1. Se [P3121], +0.75% shear strain between [11-20] and [0001]: r2SCAN+D3(BJ) lowest zone-centre optic mode frequency (negative when imaginary) 107.1 cm⁻¹
2. titanite-type CaGe2O5 [#15], +2% equibiaxial strain in (001), other strain components zero: GGA-PBEsol lowest zone-centre optic mode frequency (negative when imaginary) 82.55 cm⁻¹, average ε∞ 3.928, polarization-averaged long-wavelength refractive index 1.982
3. AgSbF6 [R-3], at 12 GPa: r²SCAN lowest zone-centre optic mode frequency (negative when imaginary) 66.69 cm⁻¹, average ε∞ 2.581, polarization-averaged long-wavelength refractive index 1.607
4. Hg-Ni compound HgNi [#221], -0.75% (001) biaxial strain: r²SCAN lowest zone-centre optic mode frequency (negative when imaginary) 174.8 cm⁻¹
5. Pd-In compound Pd3In [#221], ε_[001] = +1%, uniaxial: GGA-PBEsol lowest zone-centre optic mode frequency (negative when imaginary) 122.3 cm⁻¹
6. tungsten molybdenum sulfide WMoS4 [#187]: HSE06+D3(BJ) lowest zone-centre optic mode frequency (negative when imaginary) 38.48 cm⁻¹
7. BeCdSe2 [Cm], -2.25% biaxial strain in the (010) plane, other dimensions held: r²SCAN lowest zone-centre optic mode frequency (negative when imaginary) 35.66 cm⁻¹, average ε∞ 6.163, polarization-averaged long-wavelength refractive index 2.482
8. V-Pt compound VPt [#123], ε_[001] = +2%, uniaxial: r²SCAN lowest zone-centre optic mode frequency (negative when imaginary) 163.5 cm⁻¹
9. Al4GeHfO10 [#38]: GGA-PBEsol lowest zone-centre optic mode frequency (negative when imaginary) 121.9 cm⁻¹, average ε∞ 3.541, polarization-averaged long-wavelength refractive index 1.882
10. sodium zirconium bismuth telluride NaZr2BiTe2 [#166], at 3 GPa: PET-OMAD-S (machine-learned potential) (remark: doubtful: it relaxed to a cell whose proportions differ from the given one's by over 8%) lowest zone-centre optic mode frequency (negative when imaginary) 71.58 cm⁻¹
11. beta-GaN, +2.4% (110) biaxial strain: r²SCAN lowest zone-centre optic mode frequency (negative when imaginary) 500.2 cm⁻¹, average ε∞ 5.718, polarization-averaged long-wavelength refractive index 2.391; vs measured: unstrained GaN (zinc blende, F-43m): electronic permittivity = 5.35 (single crystal, 300 K); unstrained GaN (zincblende, F-43m): refractive index = 2.3 (at 1550 nm)
12. V2CSn MAX phase: PET-OMat-S (machine-learned potential) lowest zone-centre optic mode frequency (negative when imaginary) 70.43 cm⁻¹
13. K2AlInO4 [P2/m]: MACE-MPA-0+D3(BJ) (machine-learned potential) lowest zone-centre optic mode frequency (negative when imaginary) 108.3 cm⁻¹
14. CuAl2-type Fe2B, at 16 GPa: MACE-MPA-0 (machine-learned potential) lowest zone-centre optic mode frequency (negative when imaginary) 95.43 cm⁻¹
15. rubidium chromium sulfide RbCrS2 [#160], +2% equibiaxial strain in (10-10), other strain components zero: GGA-PBEsol lowest zone-centre optic mode frequency (negative when imaginary) 76.96 cm⁻¹
16. Ni-In compound Ni2In [#227]: HSE06 lowest zone-centre optic mode frequency (negative when imaginary) 81.40 cm⁻¹